First-principles data

LAK predicts that hafnium incorporated on the titanium sublattice (site 1 of 3) in rhombohedral Ga₂N₃Ti₅ in R-3m (20% Hf doping) has a density of states within about 0.4 eV of the Fermi level of 0.422 states/eV per atom.
r2SCAN+rVV10 gives a (010)-oriented surface of monoclinic CFe₂Sc₂Sn₂ in C2/m (6.7 Å thick film) a density of states within about 0.2 eV of the Fermi level of 0.544 states/eV per atom, a spin polarisation near the Fermi level of -20.01 % and a largest spin moment on one atom of 2.521 μB.
DFT-LDA gives Cu2ScAlS2Se2 in C2 a calculated band gap of 1.4 eV.
r2SCAN meta-GGA predicts that monoclinic Co₃PtSi₈Ti₂W₂ in C2/m has a density of states within about 0.4 eV of the Fermi level of 0.527 states/eV per atom.
HSE06 hybrid DFT gives a (11-20)-oriented surface of rhombohedral AsCTi₂ in R-3m (9.5 Å thick film) (remark: doubtful: it includes the strain energy of another functional's geometry) a surface energy of 1.9 J/m2.
rVV10 gives arsenic incorporated on the sulfur sublattice (site 7 of 7) in monoclinic ordered TaWS₃.₅Se₀.₅ in Cm (1/21 substitution) a density of states within about 0.4 eV of the Fermi level of 0.384 states/eV per atom.
DFT (PBEsol) gives a (001)-oriented surface of monoclinic N₄Ti₃V₂ in C2/m (12.4 Å thick film) a surface energy of 2.7 J/m2.
MACE-MPA-0 (machine-learned potential) predicts that a (100)-oriented surface of orthorhombic AlTi₄ in Imma (6.6 Å thick film) has a surface energy of 1.7 J/m2.
HSE06 hybrid DFT predicts that the (010) surface of Sc3RhCo2Ge3 in Amm2 (22.1 Å film) has a work function of 3.4 eV.
PBEsol+D3 gives Te substituting for As in rock-salt InAs in Fm-3m (1 in 16) (remark: doubtful) a density of states within about 0.4 eV of the Fermi level of 0.553 states/eV per atom.
SevenNet-0 (machine-learned potential) predicts that orthorhombic K₂Pd₃Se₄ in Fmmm has a lowest optical phonon at the zone centre (negative if imaginary) of 22.12 cm⁻¹.
r2SCAN meta-GGA gives a neutral vacant scandium site (7-fold site) in orthorhombic Ge₄Sc₃ in Cmcm (42 atoms per supercell) a mean outward shift of the defect site's first shell of neighbours of -0.139 Å and a largest shift of a host atom of 0.406 Å.